Simulation summary

At the vdW-DF2 level, S substituting for O (site 4 of 4) in SrVSi2O7 (space group Cmcm) (1 in 28) (remark: doubtful: it includes the strain energy of another functional's geometry) shows a substitution energy of 4.03 eV.
At the PBEsol level, the SrH$_2$PbO$_2$Br$_2$(010) surface (space group Cm, No. 8) (4.0 Å thick) shows a surface energy of 0.31 J/m2.
According to PBEsol, Al$_4$BN$_4$P (space group Cm, No. 8) (remark: doubtful: the cell and its end members may not have kept one structure) has an energy of mixing from B5N4P and Al5N4P in the Imm2 structure of 166.8 meV/atom.
According to PBEsol, a copper substitutional on cobalt (Cu$_\text{Co}$) in CoIn$_5$ (space group I4/mcm, No. 140) (1 out of 4) has a density of states within about 0.4 eV of the Fermi level of 0.450 states/eV per atom.
At the HSEsol level, a (10$\bar{1}$1)-oriented film of MgSnP (about 8 Å thick, orientation given in the ordered crystal's axes, with lead in place of the outermost tin) shows a calculated band gap of 0.00 eV.
According to r²SCAN, a 2D sheet of PdCo$_2$Ta$_4$Se$_{12}$ has a calculated gap between filled and empty levels of 0.000 eV.
According to r²SCAN, LaAl$_3$Ge$_2$ (space group P6$_3$/mmc, No. 194) has a density of states within about 0.4 eV of the Fermi level of 0.380 states/eV per atom.
According to PET-MAD-S 1.6 (machine-learned potential), an indium substitutional on zinc (In$_\text{Zn}$) (10-fold site) in LuZn$_{12}$ (space group C2/m, No. 12) (1 out of 24) has a substitution energy of 0.71 eV.
At the r²SCAN level, a phosphorus substitutional on carbon (P$_\text{C}$) in Ge$_3$SiC (space group C2/m, No. 12) (1 out of 6) shows a density of states within about 0.4 eV of the Fermi level of 0.083 states/eV per atom.
According to MACE-MPA-0 (machine-learned potential), ZrTi$_2$N$_4$ (space group Cmcm, No. 63) has a formation energy of -1.50 eV/atom.
According to HISS, the TlCdBr$_3$(001) surface (space group Pnma, No. 62) (22.8 Å thick) (remark: doubtful: it includes the strain energy of another functional's geometry) has a surface energy of 0.08 J/m2.
At the rev-vdW-DF2 level, Pt$_3$Ag (space group I4/mmm, No. 139) shows a density of states within about 0.4 eV of the Fermi level of 1.107 states/eV per atom.
According to HSE06, an yttrium substitutional on zirconium (Y$_\text{Zr}$) in c-trizirconium tetranitride (space group I$\bar{4}$3d, No. 220) (1 out of 12) (remark: doubtful: it includes the strain energy of another functional's geometry) has a substitution energy of 2.00 eV.
According to MACE-MPA-0 (machine-learned potential), Cd$_4$ZrSc$_3$Bi$_4$ (space group I$\bar{4}$2m, No. 121) has a bulk modulus of 44 GPa.
At the LDA level, the diyttrium triselenide(001) surface (space group Fddd, No. 70) (18.1 Å thick) shows an electron affinity of 4.03 eV.
According to LDA, Ti$_3$Ga (space group Pmmn, No. 59) has a density of states within about 0.2 eV of the Fermi level of 0.966 states/eV per atom.
At the HSEsol level, the ScInZnSe$_3$(010) surface (space group P2$_1$/m, No. 11) (7.8 Å thick) shows a calculated band gap of 1.96 eV.
According to HSE06, Y$_3$ZrO (space group Pm$\bar{3}$m, No. 221) has a density of states within about 0.4 eV of the Fermi level of 1.042 states/eV per atom.
At the r²SCAN level, NbNiAl2 (space group I-4m2) shows a calculated band gap of 0.00 eV.
According to HSE06, SrCu3 (space group C2/m) has a density of states within about 0.4 eV of the Fermi level of 0.353 states/eV per atom.
According to HSE06, a (001)-oriented film of ScZr$_8$ (ca. 9 Å thick, outermost scandium exchanged for lutetium) has a work function of 3.76 eV.
At the r²SCAN level, Ru16SiGe (space group C2/m) shows a density of states within about 0.4 eV of the Fermi level of 0.896 states/eV per atom and an energy of mixing from Ru8Ge and Ru8Si in the I4/mmm structure of 0.482 meV/atom.
According to PBEsol+DMFT, TaV$_2$N (space group C2/m, No. 12) has a largest lasting moment of a d shell in the paramagnet of 0.143 μB, a largest instantaneous moment of a d shell of 1.799 μB and a mass enhancement of the quasiparticles of 1.239.
According to HSEsol, a 2D sheet of NbFeS$_5$ (space group P2$_1$/m, No. 11) (2-layer-thick film) (remark: doubtful: the cells may be in different spin or electronic states, so their differences needn't come from the stated change) has a largest spin moment on one atom of 2.379 μB.